DFT results

CsKS (R-3m, #166) by mBEEF → electron band mass 0.40 m0
Na4AuIBrCl (P2/m) by r2SCAN → theoretical band gap 2.77 eV
Zn3SbI3 (Pm) by PET-OMAD-S (machine-learned potential) → bulk modulus B 20 GPa
Ti₂Se₃ (R-3c, #167), under biaxial strain of -0.5% in the (0001) plane by r2SCAN → DOS within ~0.2 eV of EF 0.634 states/eV per atom, energy relative to the unstrained structure 0.487 meV/atom, avg. in-plane stress (+ = tension) -0.534 GPa
Ba₃SrCa₄Sb₄ (Amm2, #38) by HSE06 → enthalpy of mixing ΔH_mix from the I4/mmm end members SrCaSb and BaCaSb 3.002 meV/atom
Au₆LiAg (Cmmm, #65), [010] axis strained uniaxially by -1.5% by HSE06 → DOS within ~0.2 eV of EF 0.241 states/eV per atom, energy relative to the unstrained structure 0.567 meV/atom, applied uniaxial stress (σ > 0 for tension) -0.731 GPa
ordered HgSe₀.₂Te₀.₈ (I-4, #82) by LDA → ΔHf -0.15 eV/atom
PbHg3TeSe3 (Cm) by PBEsol (remark: doubtful: two programs disagree under PBEsol) → electron band mass 0.16 m0
ordered MgS₀.₂Te₀.₈ (I-4, #82) by SG4 → ε(0) 8.0
BAlIn₂N₃P (Amm2, #38) by r2SCAN → mass density 5.295 g/cm³, average distance from each atom to its closest neighbor 1.872 angstrom, cell parameter a 3.342 angstrom, unit cell dimension b 6.495 angstrom, c lattice constant 9.836 angstrom, Al–neighbour distance averaged over the 3 closest atoms 1.971 angstrom
Mg₂CdZnSe₃S (Amm2, #38) by PBEsol → ΔHf -0.94 eV/atom
HfSiC₂ (P6₃mc, #186), pressurized to 10 GPa by PBEsol → lowest zone-center optical phonon frequency (negative if imaginary) 33.51 cm-1
TaW₂MoP₄ (Amm2, #38) by HSE06 → atomic volume 14.5 A^3/atom
GaTaO₄ (gallium tantalate) (Cmmm, #65), +3% strain along [100], no Poisson relaxation by PET-MAD-S 1.6 (machine-learned potential) → energy relative to the unstrained structure 16.17 meV/atom, applied uniaxial stress (σ > 0 for tension) 15.48 GPa
GdGeO (C2/m) by r2SCAN → ΔHf -2.34 eV/atom
K2TaBiO6 (Fm-3m) by r2SCAN → lowest zone-center optical phonon frequency (negative if imaginary) 92.98 cm-1